Calculated properties

w-boron nitride [P6<sub>3</sub>mc, hexagonal]
functional: DFT (PBEsol)
stiffness matrix element C33: 1046 GPa
stiffness matrix element C44: 333.2 GPa
ν<sub>VRH</sub>: 0.121
empirically predicted hardness H<sub>V</sub>: 58.78 GPa
polycrystalline longitudinal sound velocity: 16.06 km s⁻¹
transverse elastic wave velocity in the polycrystal: 10.54 km s⁻¹
measured: Knoop hardness 3400 kgf/mm² (wurtzite), longitudinal speed of sound 16000 m/s (wurtzite, orientational average, inelastic X-ray scattering), transverse speed of sound 11450 m/s (wurtzite, orientational average, inelastic X-ray scattering); BN (cubic, F-43m): Poisson's ratio 0.12 (polycrystal, 298 K)

rhombohedral MnCo<sub>3</sub>PbGa<sub>3</sub> [R3, rhombohedral]
functional: MACE-MPA-0 (machine-learned potential)
remark: doubtful: it relaxed to a cell whose proportions differ from the given one's by over 8%
bulk elastic modulus: 106 GPa

tetragonal Ba<sub>2</sub>ZrSnO<sub>6</sub> [P4/mmm, tetragonal]
functional: MACE-MPA-0+D3(BJ) (machine-learned potential)
remark: without LO-TO splitting
highest optical phonon frequency at Γ: 710 1/cm

tetragonal RbYHf<sub>2</sub>O<sub>6</sub> [P4/mmm, tetragonal]
functional: MACE-MPA-0 (machine-learned potential)
lowest zone-center optical phonon frequency (negative if imaginary): -156.4 1/cm

orthorhombic CoRhPt<sub>2</sub>Cu<sub>2</sub> [Pmm2, orthorhombic]
functional: DFT (PBEsol)
magnetic moment per atom: 0.51 μB per atom

orthorhombic Cu<sub>6</sub>SnSb [Pmm2, orthorhombic], uniaxial strain ε = +3% along [001]
functional: DFT (PBE)
remark: doubtful
strain energy E<sub>s</sub>: 2.945 meV atom⁻¹

ordered SnSe<sub>0.5</sub>S<sub>0.5</sub>, freestanding sheet
functional: DFT (PBE)
ionisation energy: 4.23 eV

AlB2-type ScB2 [P6/mmm]
functional: DFT (PBEsol)
unit-cell parameter a: 3.125 angstrom
c-axis lattice parameter: 3.479 angstrom
mass density: 3.756 g cm⁻³
mean nearest-neighbour (NN) spacing: 2.038 angstrom
minimum first-shell distance around B: 1.804 angstrom
longest B–neighbour distance in the first coordination sphere: 1.804 angstrom
measured: a = 3.146, c = 3.518 Å (hexagonal), density 3.667 g/cm³ (X-ray density)

hexagonal RuPt [P-6m2, hexagonal], (11-20)-plane biaxial strain: +1.5%
functional: DFT (r2SCAN)
atomic volume: 14.7 Å3/atom

hexagonal zinc telluride [P6<sub>2</sub>22, hexagonal]
functional: DFT (PBEsol)
bulk elastic modulus: 55 GPa
measured: ZnTe (zincblende, F-43m): bulk modulus 51 GPa

Nd2V2O7 [Fd-3m], +3% biaxial strain in the (001) plane, other dimensions held
functional: DFT (PBEsol)
magnetic moment per atom: 0.73 μB per atom

orthorhombic HfZr<sub>2</sub>O<sub>6</sub> [Immm, orthorhombic], pressurized to 12 GPa
functional: DFT (r2SCAN)
calculated E<sub>g</sub>: 4.11 eV

rhombohedral Na<sub>2</sub>TaNbS<sub>6</sub> [R3, rhombohedral]
functional: DFT (r2SCAN)
atomic volume: 21.5 Å3/atom

YSc3Al2N6 [Cm], -0.5% uniaxial strain along [001]
functional: DFT (PBE)
calculated E<sub>g</sub>: 0.60 eV

rhombohedral ordered Ta<sub>0.25</sub>Nb<sub>0.75</sub>C [R-3m, rhombohedral]
functional: DFT (PBEsol)
calculated E<sub>g</sub>: 0.00 eV

orthorhombic ZrSiGe [F222, orthorhombic]
functional: MACE-MPA-0 (machine-learned potential)
formation energy per atom: -0.52 eV atom⁻¹